Computed values

SrAl₂Te₄ (P4/nbm)
functional: PBEsol
incompressibility: 28 GPa

WMoGeSi3 (P4/mmm)
functional: PBEsol
min. optical phonon freq. at Γ (imag. as negative): 87.92 cm⁻¹
ρ_ph(300 K) in the ab plane: 17.91 μΩ·cm
phonon-limited resistivity along the c axis at 300 K: 11.99 μΩ·cm
e-ph coupling constant: 0.101
electron MFP at 300 K: 33.10 nm

ordered Hf₀.₅Ti₀.₅NBr (P2/m)
functional: MGGAC
conduction-band effective mass: 1.29 m0

GaAl4BAs6 (Cm)
functional: PBEsol
polycrystalline longitudinal sound velocity: 5.676 km s⁻¹
speed of sound (shear waves, polycrystal): 3.217 km s⁻¹
Debye temperature from elastic constants: 385.3 K

Po₃SeS₅ (P1)
functional: r2SCAN+D3(BJ)
volume per atom: 27.5 A^3/atom

AuSn₂In (I4/mmm)
functional: AM05
remark: doubtful
average v_F: 11.14 10⁵ m/s

LaRhTe (F-43m)
functional: r2SCAN
theoretical smallest direct gap: 1.169 eV

YZn₂Ge (P4/mmm)
functional: PET-OMAD-S (machine-learned potential)
elastic stiffness coefficient c44: 51.24 GPa
VRH Poisson's ratio: 0.240
polycrystalline longitudinal sound velocity: 4.644 km s⁻¹
speed of sound (shear waves, polycrystal): 2.717 km s⁻¹
Debye temperature from elastic constants: 341.2 K

Be₃MgS₃Se (P3m1)
functional: r2SCAN+SOC
orientationally averaged effective hole mass (harmonic average): 0.577 m0

ordered Mg₀.₅Zn₀.₅PbBr₄ (C2/m), -4.5% uniaxial strain parallel to [010]
functional: rVV10
min. optical phonon freq. at Γ (imag. as negative): 19.40 cm⁻¹

PdIn2 (Fm-3m)
functional: LAK
enthalpy of formation: -0.42 eV atom⁻¹

InAl7As5Bi3 (R3m)
functional: PBEsol
volume per atom: 26.7 A^3/atom